Calculated properties

At the r2SCAN level, a neutral sulfur antisite on the titanium site (STi) in TiS2 (#87) (supercell size: 36 atoms, chemical potential limit: Ti-rich) shows an E_form of 8.14 eV.
According to r2SCAN, WPt3(100) surface (#59) (9.1 Å thick film) has a surface energy γ of 2.08 J m⁻².
According to r2SCAN, NbMo2(10-10) surface (#164) (11.6 Å thick film) has a DOS near E_F (about ±0.2 eV) of 0.715 states/eV per atom.
At the r2SCAN level, ordered In0.25Ga0.75As (#221) shows a DOS near E_F (about ±0.4 eV) of 0.474 states/eV per atom.
At the PBEsol level, Ag5Cu3(100) surface (#12) (4.5 Å thick film) shows a surface energy γ of 1.35 J m⁻².
According to EAM (force field), Au5Ag4Al(110) surface (#123) (8.3 Å thick film) has a surface energy γ of 1.03 J m⁻².
According to vdW-DF-cx, MoReS2Te2(110) surface (#44) (15.0 Å thick film) has a DOS near E_F (about ±0.2 eV) of 0.331 states/eV per atom.
According to BEEF-vdW, a neutral Mo vacancy in W2MoGe2Si4 (I4mm) (36-atom cell, from the pure elements) (remark: doubtful: it includes the strain energy of another functional's geometry) has an E_form of 3.37 eV.
At the PET-OMAD-S (machine-learned potential) level, Ga substituting for Sc (next to 3 As, 2 S and 1 Sb) in Sc6SbAs3S2 (P-1) (1 in 18) shows an energy of substitution of 3.27 eV.
At the PBEsol level, Np2NSb (#166) shows a DOS near E_F (about ±0.4 eV) of 2.411 states/eV per atom, a spin polarization near the Fermi level of 72.04 % and a largest local magnetic moment (spin contribution) of 2.881 μ_B.
At the PBEsol level, an iron substitutional on platinum (FePt) in Y2Pt2Sn (#127) (substitution level 1/12) (remark: doubtful) shows an energy of substitution of 2.67 eV.
At the MVS level, a (100) film of LaZnGa3 (approximately 9 Å thick, with Al on the outermost Ga sites) (remark: doubtful) shows a DOS near E_F (about ±0.2 eV) of 0.447 states/eV per atom.
At the TM level, S substituting for Se in HgAl2SeTe3 (P1) (1 in 5) (remark: doubtful: it includes the strain energy of another functional's geometry) shows an energy of substitution of -0.28 eV.
According to optB88-vdW, a sheet of Ta2W2MoS10 (#8) (1 monolayer) has an electron affinity (EA) of 5.68 eV.
At the HSEsol level, a sheet of HfZrVS6 shows an ionisation energy of 6.56 eV.
According to LDA, LiRhSe2 (#164) has a hole effective mass (harmonic mean over directions) of 0.894 m_0.